B2GP-PLYP-D3(BJ)//ωB97X-D3(BJ) predicts that the gas-phase ion-pair formation e⁻ + Ni(NMe2)2 → Ni(NMe2)⁺ + NMe2⁻ + e⁻ (remark: not checked against measurements; a ground state's spin is unsure) has a thermochemical threshold E_th(0 K) of 8.71 eV.
r2SCAN+rVV10 gives (tert-butyl)phosphine adsorbed on amorphous HfO2 surface bearing 6.7 OH groups per nm² (1.19 nm² surface unit cell) (remark: one patch of a glass that a learned potential made) a shortest distance from the molecule's P to the surface's Hf of 2.91 Å and a q_Bader of the adsorbed molecule of 0.07 e.
r2SCAN+rVV10 gives HBr/Si(100) at a coverage of 5.1 HBr per nm², starting from the clean p(2×2) buckled-dimer surface (surface unit cell of 1.18 nm²) (remark: a rebuilt layer, which a real surface needn't reach; from a provisional projection) a ⟨ICOHP⟩ of Br–Si bonds, added Br bound to 1 Si of -6.39 eV and a mean Br-Si bond order (ICOBI) for added Br bonded to 1 Si of 0.93.
HSE predicts that B on O's site in Si2ON2 (space group Cmc21) (remark: a further charge may be stable) has a highest thermodynamically stable charge state of 3 e and a lowest stable charge state of -2 e.